First-principles data

- Al4CoIr2 (R-3m): DFT (r2SCAN) calculated band gap 0.0 eV
- At4LiSb (C2/m): r2SCAN+rVV10 electron mass (along b) 0.12 m_e, electron mass (at 6° from a) 0.25 m_e, electron mass (at 6° from the normal to the ab plane) 0.56 m_e
- Ni2Co3O8 (P-1): r2SCAN+U elastic constant (C24) -27.7 GPa, elastic constant (C25) -6.0 GPa, elastic constant (C26) -33.4 GPa, elastic constant (C34) -47.7 GPa, elastic constant (C35) -18.4 GPa, elastic constant (C36) -6.8 GPa
- Ga3N2Sc7 (Cmmm): DFT (r2SCAN) mean Bader charge (Sc) 1.46 e, mean Bader charge (Ga) -2.05 e, mean Bader charge (N) -2.05 e
- Er2O4SSi (Cmce): DFT (r2SCAN) mean Bader charge (Er) 2.18 e, mean Bader charge (Si) 3.31 e, mean Bader charge (O) -1.59 e, mean Bader charge (S) -1.29 e
- Ba3O13P4 (P1): DFT (r2SCAN) energy above hull 2 meV/atom, cohesive energy 5.72 eV/atom, density 4.05 g/cm³; vs experiment: Ba3O13P4 (phase not stated): density = 4.1 g/cm³ (Eu-doped)
- FNTh (R-3m): DFT (r2SCAN) distance to the next valence band 1.32 eV
- Al8Mg3 (C2/m): DFT (r2SCAN) elastic constant (C11) 116 GPa, elastic constant (C12) 54.4 GPa, elastic constant (C13) 42.1 GPa, elastic constant (C22) 110 GPa, elastic constant (C23) 57.1 GPa, elastic constant (C33) 117 GPa
- FrO8P3 (P-3): DFT (r2SCAN) volume 14 Å³ per atom
- GdY2PdPt2In3 (Amm2): DFT (r2SCAN) states at the Fermi level per eV per atom of its element (Gd 5d) 0.88, states at the Fermi level per eV per atom of its element (Gd 4f) 0.049, states at the Fermi level per eV per atom of its element (Y 4d) 0.90, states at the Fermi level per eV per atom of its element (Pd 4d) 0.20, states at the Fermi level per eV per atom of its element (Pt 5d) 0.19, states at the Fermi level per eV per atom of its element (In 5s) 0.031
- PtAl4Ge (P4/mmm): DFT (r2SCAN) mean Bader charge (Pt) -4.75 e, mean Bader charge (Al) 1.85 e, mean Bader charge (Ge) -2.64 e
- Al4SrZn3 (P4/mmm): DFT (r2SCAN) (remark: metallic, and in good metals electrons carry most of the heat) electronic thermal conductivity by Wiedemann Franz at 300 K 73 W/(m K), bulk over shear modulus 1.48, longitudinal sound speed 5.50 km/s, transverse sound speed 3.28 km/s, mean sound speed 3.63 km/s, Debye temperature 403 K, minimum lattice thermal conductivity 0.94 W/(m K)